Calculated properties

cubic titanium trialuminide by r2SCAN+rVV10 → density 3.47 g/cm³, E_coh per atom 4.44 eV atom⁻¹, DOS(E_F) 0.551 per eV per atom; vs measured: TiAl3 (I4/mmm): density = 3.4 g/cm³
Cu10Hg3Cd2Sn5S20 (C2) by r2SCAN → density 5.26 g/cm³, E_compound − E_competing phases 8 meV per atom, E_coh per atom 3.39 eV atom⁻¹
Bi(TeO₃)I (P2₁/c, monoclinic) by r2SCAN+D4 → density 6.71 g/cm³, E_compound − E_competing phases -8 meV per atom
Cd₃₁NiSe₃₂ (P-1, triclinic) by r2SCAN → density 6.88 g/cm³, E_compound − E_competing phases 109 meV per atom, E_coh per atom 2.50 eV atom⁻¹, DOS(E_F) 0.00 per eV per atom